Within PBEsol, from the optical spectrum, hexagonal Au₂Al₆Si (P6̄2m) (wavelength: 633, thickness: 10) is found to have a plasma frequency of the Drude term of 6.66 eV.
Within PBEsol, from the optical spectrum, Pd3Si (I4/mcm) (wavelength: 633, thickness: 10) is found to have a plasma frequency of the Drude term of 2.71 eV.